{"compound": "tetragonal InSn2Sb", "space_group": "I-42d", "system": "(213) facet", "method": "r2SCAN+rVV10", "γ_surf [J m⁻²]": 0.6}
{"compound": "hexagonal VCr2P3", "space_group": "P63/mcm", "method": "r2SCAN meta-GGA", "shear modulus of elasticity [GPa]": 77, "modulus of elasticity [GPa]": 189}
{"compound": "orthorhombic SrZnAl2S5", "space_group": "P212121", "method": "r2SCAN meta-GGA", "magnetization M [μ_B/atom]": 0.0}
{"compound": "monoclinic NiCoMoS4", "space_group": "Pm", "method": "r2SCAN+rVV10", "atomic volume [Å³/atom]": 16}
{"compound": "monoclinic ZrO2", "space_group": "P21/m", "system": "treated as non-magnetic", "method": "r2SCAN meta-GGA", "formation enthalpy [eV/atom]": -3.7, "experiment": "ZrO2 (baddeleyite, P21/c): formation enthalpy = -1100.6 kJ/mol"}
{"compound": "CaCrSb", "space_group": "P4/nmm", "system": "couplings: orders-hse06, transition: Néel, kelvin: 300", "method": "HSE06 fit to orders, Monte Carlo", "remark": "classical, and 658 K with the quantum factor", "T_N (HSE06, fit to magnetic configurations) [K]": 467}
{"compound": "monoclinic GaSbSe", "space_group": "Pm", "method": "r2SCAN meta-GGA", "formation enthalpy [eV/atom]": -0.4}
{"compound": "monoclinic PbSnSe3", "space_group": "P21/m", "method": "r2SCAN+rVV10", "formation enthalpy [eV/atom]": -0.5}
{"compound": "triclinic Mn2ScWO6", "space_group": "P1", "method": "r2SCAN+U", "atomic volume [Å³/atom]": 12}
{"compound": "monoclinic HgThMoSe6", "space_group": "Pc", "method": "r2SCAN+rVV10", "atomic volume [Å³/atom]": 25}
{"compound": "orthorhombic BaSrCu2S3", "space_group": "P212121", "method": "HSE06 hybrid DFT", "formation enthalpy [eV/atom]": -1.5}
{"compound": "monoclinic SrLa2CoO6", "space_group": "P2/m", "method": "r2SCAN+U", "formation enthalpy [eV/atom]": -2.8}